Computed values

With HSE06, we obtain for the (11-20) surface of Mo3MnGa2C2 (P3m1) (7.5 Å film) an electronic density of states near the Fermi level (within about 0.2 eV) of 0.287 states/eV per atom, a near-E$_{F}$ spin polarization of 21.10 % and a largest single-site spin moment (m$_{max}$) of 3.659 μ_B.

Calculations on Y$_{3}$Sn$_{7}$(100) (Cmmm) (8.7 Å film) with r2SCAN yield an electronic density of states near the Fermi level (within about 0.2 eV) of 0.326 states/eV per atom.

With PBEsol, we obtain for MoIr$_{5}$Al$_{4}$(101) (P4/mmm) (5.7 Å film) an electronic density of states near the Fermi level (within about 0.2 eV) of 0.567 states/eV per atom.

Calculations on a film with its surfaces parallel to the (110) planes of MgMnRhPt (about 9 Å thick, with Cd for the outermost Mg) with HSE06 yield an electronic density of states near the Fermi level (within about 0.2 eV) of 0.249 states/eV per atom, a near-E$_{F}$ spin polarization of -31.52 % and a largest single-site spin moment (m$_{max}$) of 4.390 μ_B.

With r2SCAN, we obtain for Ir$_{3}$Si$_{2}$(11$\bar{2}$0) (P$\bar{3}$m1) (7.9 Å film) an electronic density of states near the Fermi level (within about 0.2 eV) of 0.537 states/eV per atom.

With SG4, we obtain for LaZn$_{2}$GaGe (Imm2) an electronic density of states near the Fermi level (within about 0.2 eV) of 0.288 states/eV per atom.

With v2-sregTM, we obtain for HfZr$_{3}$Nb(010) (P$\bar{1}$) (14.0 Å film) an electronic density of states near the Fermi level (within about 0.2 eV) of 1.330 states/eV per atom.

Calculations on Y$_{3}$NiAl$_{3}$Ge$_{2}$(10$\bar{1}$0) (P$\bar{6}$2m) (11.9 Å film) with r2SCAN yield an electronic density of states near the Fermi level (within about 0.2 eV) of 0.298 states/eV per atom.

Calculations on Ca$_{4}$IrZn(001) (C2/c) (11.0 Å film) with PBEsol yield an electronic density of states near the Fermi level (within about 0.2 eV) of 0.807 states/eV per atom.

With PBEsol, we obtain for Y$_{2}$Sb (P4/nmm) an electronic density of states near the Fermi level (within about 0.2 eV) of 0.787 states/eV per atom.

With HSE12s, we obtain for Ni$_{3}$CuAl$_{2}$(100) (Cmmm) (5.2 Å film) an electronic density of states near the Fermi level (within about 0.2 eV) of 0.405 states/eV per atom.

With r2SCAN, we obtain for PdCu$_{3}$ (I4/mmm) an electronic density of states near the Fermi level (within about 0.2 eV) of 0.315 states/eV per atom and an avg. Fermi velocity v$_{F}$ of 8.348 10⁵ m/s.

With HSEsol, we obtain for a film with its surfaces parallel to the (010) planes of CrRh$_{2}$ (about 14 Å thick ({10-10} on the underlying hexagonal axes), with Ir for the outermost Rh) an electronic density of states near the Fermi level (within about 0.2 eV) of 0.891 states/eV per atom.

Calculations on Hf$_{6}$MoAl(100) (I4/mmm) (9.0 Å film) with r2SCAN yield an electronic density of states near the Fermi level (within about 0.2 eV) of 0.899 states/eV per atom.

Calculations on SrMg$_{4}$(110) (I4/m) (10.2 Å film) with HISS yield an electronic density of states near the Fermi level (within about 0.2 eV) of 0.629 states/eV per atom.

Calculations on Ba$_{2}$SrAg(100) (Pnma) (8.5 Å film) with PBEsol yield an electronic density of states near the Fermi level (within about 0.2 eV) of 1.214 states/eV per atom.

With r²SCAN+D3(BJ)-ATM, we obtain for Pd$_{6}$CuAl$_{2}$ (Fmmm) an electronic density of states near the Fermi level (within about 0.2 eV) of 0.317 states/eV per atom.

With r2SCAN, we obtain for Ti$_{2}$Co$_{3}$Al(100) (Cmmm) (8.2 Å film) (remark: doubtful) an electronic density of states near the Fermi level (within about 0.2 eV) of 0.481 states/eV per atom, a near-E$_{F}$ spin polarization of -1.88 % and a largest single-site spin moment (m$_{max}$) of 1.296 μ_B.

Calculations on Ta$_{4}$Nb$_{3}$(0001) (R$\bar{3}$m) (6.6 Å film) with LDA yield an electronic density of states near the Fermi level (within about 0.2 eV) of 1.050 states/eV per atom.

With HSE06, we obtain for Ru$_{3}$GeSi$_{2}$(110) (P4/mmm) (4.2 Å film) an electronic density of states near the Fermi level (within about 0.2 eV) of 0.342 states/eV per atom.

With BLYP, we obtain for CaLaSi$_{2}$(001) (Cmcm) (16.4 Å film) an electronic density of states near the Fermi level (within about 0.2 eV) of 0.542 states/eV per atom.

With HSE03, we obtain for Mg$_{4}$IrCu(110) (P4/mmm) (9.1 Å film) an electronic density of states near the Fermi level (within about 0.2 eV) of 0.394 states/eV per atom.

Calculations on MgCo$_{4}$Ge$_{6}$(001) (I$\bar{4}$2m) (12.9 Å film) with r2SCAN yield an electronic density of states near the Fermi level (within about 0.2 eV) of 0.364 states/eV per atom.

Calculations on TaNbWMo(110) (P4mm) (9.0 Å film) with vdW-DF-C09 yield an electronic density of states near the Fermi level (within about 0.2 eV) of 0.900 states/eV per atom.